DFT results

Compound  Symmetry  System  Method  Remark  Result
orthorhombic Tm2NiSn4  #63  -  DFT (PBE)  -  a 4.380 angstrom; unit cell dimension b 34.22 angstrom; lattice parameter c 4.352 angstrom
trigonal Hf3Mo2CrN6  #156  -2% uniaxial strain parallel to [11-20]  DFT (PBEsol)  not the ground state  a 2.947 angstrom; lattice parameter c 16.82 angstrom; crystal density 11.46 g cm⁻³; mean distance to the closest neighbouring atom 2.173 angstrom; shortest center-to-vertex distance in the Hf coordination polyhedron 2.226 angstrom; longest Hf–X distance (X = first-shell neighbor) 2.269 angstrom